{"compound": "zinc diarsenide", "space_group": "I4122, tetragonal", "method": "PET-OMat-S (machine-learned potential)", "energy relative to the P-3m1 phase [meV atom⁻¹]": -149.2}
{"compound": "HfPdNiAl", "space_group": "F-43m, cubic", "method": "SevenNet-0 (machine-learned potential)", "energy relative to the P-3m1 phase [meV atom⁻¹]": 19.05}
{"compound": "Zn2InSb2", "space_group": "Fmm2, orthorhombic", "method": "sX-LDA", "remark": "doubtful: it includes the strain energy of another functional's geometry", "energy relative to the P-3m1 phase [meV atom⁻¹]": 73.40}
{"compound": "Mg2Cu", "space_group": "Fm-3m, cubic", "method": "EAM (force field)", "energy relative to the P-3m1 phase [meV atom⁻¹]": 373.9}